First-principles data

* CuSiTe3 in R-3: r²SCAN+D3(BJ) enthalpy of formation 0.03 eV/atom
* Bi3In4SbSn4 in P-43m: LDA average volume per atom 31.6 Å³/atom
* BrH4ILiNaO2 in Pm, at 2 GPa: PBEsol (remark: without LO-TO splitting) top zone-centre optical mode 3339 1/cm
* Al2B2InN5 in Imm2: r2SCAN average volume per atom 9.2 Å³/atom